{"compound": "MgMn₃O₄", "space_group": "P6₃mc", "method": "r²SCAN+U", "V/N [Å³/atom]": 12.9}